Simulation summary

According to B2GP-PLYP-D3(BJ)//ωB97X-D3(BJ), the gas-phase ion-pair formation e⁻ + Si(GeH3)(NMe2)3 → Si(GeH3)(NMe2)2⁻ + NMe2⁺ (rearranged) + e⁻ (remark: not checked against measurements) has a 0 K thermochemical limit for the reaction of 8.45 eV.
At the CCSD(T)//ωB97X-D3(BJ) level, the gas-phase dissociative electron attachment e⁻ + GaCl2(OiPr) → GaCl2 + OiPr⁻ (remark: not checked against measurements) shows a 0 K thermochemical limit for the reaction of 2.11 eV.
According to B2GP-PLYP-D3(BJ)//ωB97X-D3(BJ), the gas-phase dissociative ionization e⁻ + ZrH(iPr)3 → ZrH(iPr)2⁺ (rearranged) + iPr + 2 e⁻ (remark: not checked against measurements) has a 0 K thermochemical limit for the reaction of 7.97 eV.
According to B2GP-PLYP-D3(BJ)//ωB97X-D3(BJ), the gas-phase ion-pair formation e⁻ + AsMe2(NEtMe) → AsMe(NEtMe)⁺ + CH3⁻ + e⁻ (remark: not checked against measurements) has a 0 K thermochemical limit for the reaction of 8.76 eV.
At the PBE0-D3(BJ)//ωB97X-D3(BJ) level, the gas-phase dissociative ionization e⁻ + BH(tBu)2 → BH(tBu) + tBu⁺ + 2 e⁻ (remark: not checked against measurements) shows a 0 K thermochemical limit for the reaction of 10.50 eV.
At the ωB97M-V//ωB97X-D3(BJ) level, e + AsH2(NiPr2) → H + AsH(NiPr2)+ + 2e (dissociative ionization, gas phase) (remark: not checked against measurements) shows a 0 K thermochemical limit for the reaction of 9.21 eV.
According to ωB97M-V//ωB97X-D3(BJ), the gas-phase dissociative electron attachment e⁻ + La(NH2)(OEt)2 → La(NH2)(OEt)⁻ + OEt (remark: not checked against measurements; a structure keeps a stray imaginary mode) has a 0 K thermochemical limit for the reaction of 4.08 eV.
According to r²SCAN-D4//ωB97X-D3(BJ), electron-impact cracking of Cr(CO)5(OH2) gas to Cr(CO)5⁺ + H2O + 2e⁻ (remark: not checked against measurements; a ground state's spin is unsure) has a 0 K thermochemical limit for the reaction of 9.20 eV.
At the r²SCAN-D4//ωB97X-D3(BJ) level, the gas-phase ion-pair formation e⁻ + Hf(NHtBu)(OMe)3 → Hf(OMe)3⁻ + NHtBu⁺ (rearranged) + e⁻ (remark: not checked against measurements) shows a 0 K thermochemical limit for the reaction of 8.88 eV.
According to CCSD(T)//ωB97X-D3(BJ), e + NbCl4(NCO) → Cl + NbCl3(NCO)+ + 2e (dissociative ionization, gas phase) (remark: not checked against measurements; some of this molecule's thresholds have a large triples correction) has a 0 K thermochemical limit for the reaction of 10.50 eV.
According to r²SCAN-D4//ωB97X-D3(BJ), the gas-phase ion-pair formation e⁻ + SiH3(NMe2) → SiH3⁻ + NMe2⁺ (rearranged) + e⁻ (remark: not checked against measurements) has a 0 K thermochemical limit for the reaction of 8.16 eV.
According to PBE0-D3(BJ)//ωB97X-D3(BJ), the gas-phase dissociative ionization e⁻ + Bi(NMe2) → Bi + NMe2⁺ (rearranged) + 2 e⁻ (remark: not checked against measurements; a ground state's spin is unsure) has a 0 K thermochemical limit for the reaction of 7.43 eV.
According to B2GP-PLYP-D3(BJ)//ωB97X-D3(BJ), the gas-phase dissociative electron attachment e⁻ + Ni(allyl)(hfac) → Ni(hfac) + allyl⁻ (hfac: hexafluoroacetylacetonato) (remark: not checked against measurements) has a 0 K thermochemical limit for the reaction of 1.94 eV.
According to ωB97M-V//ωB97X-D3(BJ), non-attaching electron-impact ion-pair formation WOCl4(py) → WOCl4⁻ + pyridine⁺ in the gas phase (py: pyridine) (remark: not checked against measurements) has a 0 K thermochemical limit for the reaction of 6.32 eV.
According to CCSD(T)//ωB97X-D3(BJ), the gas-phase dissociative electron attachment e⁻ + BCl(NMe2)2 → BCl(NMe2) + NMe2⁻ (remark: not checked against measurements) has a 0 K thermochemical limit for the reaction of 4.27 eV.
According to CCSD(T)//ωB97X-D3(BJ), the gas-phase dissociative ionization e⁻ + ZrCpBr2 → ZrCpBr + Br⁺ + 2 e⁻ (remark: not checked against measurements) has a 0 K thermochemical limit for the reaction of 16.15 eV.